According to DFT (PBE), Sr2HfPbO6 [P4/mmm] (remark: doubtful) has a hole mass (harmonic mean over directions) of 1.329 m_e.
At the DFT (PBE) level, Na3ScI6 [Fm-3m] shows a density of 3.418 g/cm³, a mean distance to the nearest neighbour of 3.167 Å, a lattice constant a of 11.94 Å and a mean distance from the Na site to its first shell of neighbours of 3.996 Å.